We ran r²SCAN+rVV10 on Ir-doped Mo(110) with 0.25 ML Ir substituted in the surface layer (remark: the added element's arrangement is assumed) and found that its Ir d-band center relative to E<sub>F</sub>, topmost layer is -2.23 eV and its Mo d-band center relative to E<sub>F</sub>, topmost layer is -0.30 eV.
When (100) cleavage of Al [Fm-3m] (cut across the 1.99 Å interlayer gap) is calculated with r2SCAN (remark: not checked against measurements), the relaxed W<sub>sep</sub> (1×1 cell, total for the two surfaces) is 2.17 J/m^2, the rigid decohesion energy (sum over both surfaces, no relaxation) is 2.18 J/m^2, the theoretical cohesive strength for rigid-block separation is 16.0 GPa, the separation δ at maximum traction is 0.6 angstrom and the rigid W<sub>sep</sub> per broken bond is 0.27 eV.